First-principles data

We ran GGA-PBE on FeCoB2 [No. 11] (uniaxial [100] strain of +2%) and found that its longest B bond length in the first coordination shell is 1.814 Å and its mean transverse normal strain is -0.653 %.
When RuNiAl2 [P4/mmm] (+1% biaxial strain in the (110) plane) is calculated with GGA-PBEsol, the strain component in the direction normal to (110) is -0.586 %.
When CuZr [Pm-3m] (+1.6% uniaxial strain along [110], other dimensions held) is calculated with EAM (force field), the E(ε) − E(0) is 2.696 meV/atom and the stress along the uniaxial loading direction (positive for tension) is 3.148 GPa.
We ran PBE+U on RbVOF4 [No. 62] and found that its E_f is -2.95 eV/atom.
When YScAl2N4 [No. 65] (under 12 GPa) is calculated with PET-MAD-S 1.6 (machine-learned potential), the volume per atom is 10.4 Å3/atom.
We ran LDA on Hf3ZrO8 [No. 115] ((110) in-plane biaxial strain of -0.8%) and found that its calculated min. direct gap is 4.298 eV.
We ran r²SCAN on Ge3C [No. 10] and found that its lowest ω_opt(Γ) (< 0 if imaginary) is 62.37 cm-1.
We ran PBE+D3(BJ) on Cd3In [Immm] and found that its calculated bandgap is 0.00 eV.
When CrVO4 [No. 31] is calculated with AM05 (remark: doubtful: the average over energy may be far from the value at the Fermi level itself, and can even change the other way), the DOS spin polarization near EF is 90.70 %.
We ran GGA-PBEsol on RuNiAg [No. 42] and found that its magnetization M is 0.37 μB per atom.
We ran GGA-PBEsol on HfZrC2 [R-3m] and found that its electronic density of states near the Fermi level (within about 0.2 eV) is 0.152 states/eV per atom and its average Fermi velocity is 5.811 10⁵ m/s.
We ran GGA-PBEsol on GaAl2PAs2 [Cm] and found that its E_f is -0.43 eV/atom.